Calculated properties

PtAl$_{3}$Mo$_{4}$ in Cmm2, No. 35
functional: GGA-PBEsol
lowest q = 0 optical phonon frequency ν$_{opt}$ (minus sign if imaginary): -69.28 cm^-1

Zn$_{3}$PbSe$_{2}$Te$_{2}$ in Cm, No. 8
functional: GGA-PBEsol
lowest q = 0 optical phonon frequency ν$_{opt}$ (minus sign if imaginary): -63.93 cm^-1